| Crystal | Symmetry | Case | Functional | Remark | Surface energy σ [J m⁻²] |
|---|---|---|---|---|---|
| WTiC₂(11-20) surface | #166 | 6.1 Å film | DFT (r2SCAN) | doubtful: it includes the strain energy of another functional's geometry | 3.21 |